| crystal | symmetry | system | theory | workfunction [eV] |
|---|---|---|---|---|
| Nb₃CrAl₂C₂(112̄0) | No. 156 | 4.6 Å thick | r2SCAN | 3.76 |